1. Y adatom on a free-standing 1H-MoS2 monolayer with a nearest-neighbour S divacancy in the top layer: HSE06+rVV10 on r2SCAN+rVV10 geometries (remark: not checked against measurements; the top is a crossing of two electronic states) top-to-bottom penetration barrier (Eb) from the as-landed adsorbed state 4.81 eV, penetration barrier from below, relative to the landing site 3.29 eV
2. Ce-alloyed polar Pca2₁ HfO2 with Ce on 6.25% of cation sites, (001)-oriented film at -2% biaxial strain, single Hf30Ce2O64 special quasirandom structure: DFT-LDA (remark: not checked against measurements) calculated energy gap (counting any defect levels) 2.23 eV
3. ZrO2 in the monoclinic P21/c phase with cation-site fractions of 6.25% Al and 6.25% Sc and a compensating O-site vacancy fraction of 3.12%, fully relaxed, single Zr28Al2Sc2O62 SQS: r2SCAN+rVV10 mean net Bader charge of Al 2.59 e, mean net Bader charge of Zr 2.67 e, mean net Bader charge of Sc 2.13 e, mean net Bader charge of O -1.36 e
4. AlCl3I on the Al-terminated (110) surface of Al3Ta: rev-vdW-DF2 (remark: some starts fell apart, so it may be short-lived) shortest adsorbate-to-substrate Cl–Al bond distance 2.57 Å, longest aluminum-chlorine bond length in the adsorbate 2.20 Å, adsorbate Al–I bond length 2.57 Å
5. amorphous In-Ga-Zn oxide (In:Ga:Zn = 2:1:1), O atom (bonded to 1 In and 3 Zn; 2.99 Å from the defect) at an O vacancy holding one H (charge -1; as H on metal; the missing O was bonded to 1 In, 1 Ga and 1 Zn; nearest metals Zn at 1.9 Å, In at 2.2 Å, Ga at 2.4 Å, Ga at 3.0 Å and Ga at 3.4 Å): r²SCAN (remark: such values missed their lab check; a learned potential made the glass; metals trap two of the electrons, and in HSE06 such forms are almost never as stable as charge +1; includes a lasting rearrangement of the glass) electric quadrupole coupling constant C_Q of the O-17 nucleus -2.50 MHz, asymmetry parameter of the nuclear quadrupole interaction 0.57
6. alpha-quartz GeO2 in P3121, F on O's site, charge 0, spin 1/2, about C1 symmetry, nucleus: O with 2 Ge at 1.73 to 1.78 Å, 1.78 Å from the atom with the most spin: HSE (remark: this charge is never the stable one) local p-channel spin population (PAW-sphere projection) 0.064 electrons
7. gaseous n-C3F7OCH3, name: heptafluoropropyl methyl ether: binary-encounter-Bethe (BEB) theory on Hartree-Fock orbitals with an ωB97M-V threshold (remark: not checked against measurements) σ_ion (total, electron impact, 200 eV) 12.9 Å², σ_ion (total, electron impact, 500 eV) 8.65 Å², σ_ion (total, electron impact, 1000 eV) 5.54 Å²
8. reactant complex of the gas-phase ligand exchange TiCpCl3 + Al(CH3)3 → Ti(CH3)CpCl2 + Al(CH3)2Cl, singlet state: ωB97X-D3(BJ) ΔS(298 K, 1 bar) relative to separated reactants -186.7 J/(mol K), Hirshfeld partial charge summed over the first reactant's atoms 0.24 e
9. hydroxylated rutile-SnO2(110) carrying 4.7 terminal OH nm⁻² and 4.7 bridging OH nm⁻², reaction O-H* + O-Sn(NMe2)3* → (O)2Sn(NMe2)2* + HNMe2 (later ligand exchange; following O-H* + Sn(NMe2)4 → O-Sn(NMe2)3* + HNMe2; the grafted Sn is bonded to one O and one OH of the surface), 1.29 nm² slab cell: r2SCAN+rVV10 (remark: not checked against measurements; other bonds change too; sensitive to the slab's thickness) reaction energy with products at infinite separation 0.79 eV, reaction energy to the adsorbed products, before desorption -0.17 eV, desorption energy of the volatile product 0.96 eV
10. amorphous In-Ga-Zn oxide (In:Ga:Zn = 3:1:1), O atom (neighbours Ga at 1.88 Å (which has 4 O), In at 2.13 Å (5 O), In at 2.20 Å (5 O), In at 2.59 Å (4 O); 2.74 Å from the defect) at an O vacancy (charge 0; the missing O was bonded to 2 In and 1 Zn; nearest metals In at 2.0 Å, Zn at 2.1 Å, In at 2.6 Å, In at 2.7 Å and Ga at 3.4 Å): LAK ΔSCF on r2SCAN geometries (remark: not checked against measurements; a learned potential made the glass; it may ionize in a larger cell) O 1s core-level shift (CLS) from the mean O binding energy in the pristine film 0.82 eV
11. polar orthorhombic Pca2₁ HfO2 with Y on an Hf site paired with a vacant O site at the 180° domain wall on (100), unreversed tetragonal mode, in-register polar layers, q = +1, pair at nonpolar parent positions (0, 0, 0) and (0.25, -0.25, 0.25), O site (CN = 3), ADW = 51 Å² per pair: r2SCAN+rVV10 (remark: the defect changes its form as the wall passes) minimum Y bond length at the lowest-energy domain-wall site 2.20 Å, net atomic charge of Y from Bader analysis, most stable site at the DW 2.24 e, shortest bond distance around Y in the more stable domain 2.10 Å, Bader charge on Y in the energetically favored domain 2.22 e
12. silanol-terminated SiO2(101) in the α-cristobalite structure, αOH = 4.9 OH/nm² (single silanols only), reaction O-H* + SiMe3(OEt) → O-SiMe2(OEt)* + CH4 (first ligand exchange), 1.63 nm² slab cell: r2SCAN+rVV10 formed Si-O bond length in the final state (FS) 1.62 Å
13. zinc-blende InP in F-43m, indium self-interstitial, charge +2, spin 1/2, about Td symmetry, nucleus: P with 4 In at 2.52 to 2.57 Å, 4.96 Å from the atom with the most spin, mean of 12 alike: DD-PBE0 on HSE06 geometries (remark: the isotropic part lacks core polarization) isotropic ³¹P hyperfine coupling constant 8.36 MHz, axial hyperfine parameter b of phosphorus-31 (with A∥ = a + 2b) 1.00 MHz
14. regular C-C bond with added F near the interface of SiO2 on the polar faces of 4H-SiC (model 4), 1.1 Å inside 4H-SiC from interface 1, SiO2/4H-SiC on the (0001) Si face: r²SCAN (remark: one site in one model; the passivant doesn't stay bonded at the defect; the defect moves or rebonds away from this site; not checked against measurements) binding energy (positive if bound) relative to interstitial F 7.2 Å into the 4H-SiC (Fermi level at the VBM of 4H-SiC) 3.31 eV
15. wurtzite GaN, vacant gallium site, charge -3, atom: N with 3 Ga at 1.84 to 1.85 Å, 2.1 Å from the defect: HSE06 ΔSCF on r2SCAN geometries (remark: such values missed their lab check) N 1s core-electron binding energy shift (ΔCEBE) relative to the pristine lattice -2.62 eV
16. 3C-SiC, silicon-site potassium, q = +1, S = 2/2, without phonon–carrier scattering, n_def = 1×10²⁰ cm⁻³: PBEsol (partly with r2SCAN force constants) + T-matrix and Boltzmann transport (remark: the same calculation in r2SCAN missed its lab check on dopants that give free carriers; leaves out scattering by the defect's spin or reorientation) average defect scattering rate of 2 THz phonons from mass contrast alone 0.012 ns⁻¹, average defect scattering rate of 3 THz phonons from mass contrast alone 0.070 ns⁻¹, average defect scattering rate of 4 THz phonons from mass contrast alone 0.27 ns⁻¹, average defect scattering rate of 6 THz phonons from mass contrast alone 2.4 ns⁻¹, average defect scattering rate of 8 THz phonons from mass contrast alone 16 ns⁻¹, average defect scattering rate of 12 THz phonons from mass contrast alone 15 ns⁻¹
17. the gas-phase dissociation SiPh(OMe)2 → SiPh(OMe) + OCH3: ωB97M-V//ωB97X-D3(BJ) (remark: not checked against measurements) ΔE_diss(0 K) 3.04 eV
18. gaseous H2CS⁺, doublet, cation of: thioformaldehyde: ωB97X-D3(BJ) harmonic vibrational wavenumber (mode 1 of 6, in increasing order) 778 cm-1, harmonic vibrational wavenumber (mode 2 of 6, in increasing order) 1031 cm-1, harmonic vibrational wavenumber (mode 3 of 6, in increasing order) 1103 cm-1, harmonic vibrational wavenumber (mode 4 of 6, in increasing order) 1392 cm-1, harmonic vibrational wavenumber (mode 5 of 6, in increasing order) 3064 cm-1, harmonic vibrational wavenumber (mode 6 of 6, in increasing order) 3167 cm-1
19. aqueous species ZnCl3(OH)²⁻, tetrahedral geometry, singlet state: B3LYP-D4/C-PCM with no outer waters maximum harmonic vibrational wavenumber 3806 cm-1
20. dissociative ionization of gas-phase SnFI by electron impact to give SnI⁺ + F + 2e⁻: r2SCAN-D4//ωB97X-D3(BJ) (remark: not checked against measurements) minimum energy thermochemically required for the reaction at 0 K 12.05 eV
21. first transition state in the aqueous cleavage of the Si-C bond of SiF3-CH3 (a cluster model of a low-k organosilicate) by water, 3 further explicit waters, in pure water, associative path; at this point: Si-O forms: ωB97M-V/SMD//B3LYP-D4 Wiberg bond index of the Si–C bond to the leaving group 0.82, central Si atomic charge (IAO) 1.96 e, net atomic charge of the leaving C from IAO population analysis -0.94 e, Wiberg bond index of the forming Si–O bond 0.25
22. amorphous In-Ga-Zn oxide (In:Ga:Zn = 5:1:6), Zn atom (bonded to 4 O; 2.41 Å from the defect) at an O vacancy holding two H (charge +2; as one H on metal and a hydroxyl; the missing O was bonded to 2 In and 1 Ga; nearest metals Ga at 1.7 Å, In at 2.1 Å, Zn at 3.2 Å, In at 3.3 Å and Zn at 3.4 Å): HSE06 on r2SCAN geometries (remark: such values missed their lab check; a learned potential made the glass) C_Q (e²qQ/h) of ⁶⁷Zn 24.4 MHz
23. atomic Cl adsorbed on bare TiN(111), ending in Ti, coverage 1.08 per nm²: vdW-DF2 shortest Cl(adsorbate)-Ti(surface) bond length 2.57 Å
24. gas-phase ion-pair formation e⁻ + Ti(C5Me5)(OMe) → Ti(C5Me5)⁺ + OCH3⁻ + e⁻: r2SCAN-D4//ωB97X-D3(BJ) (remark: not checked against measurements) minimum energy thermochemically required for the reaction at 0 K 8.60 eV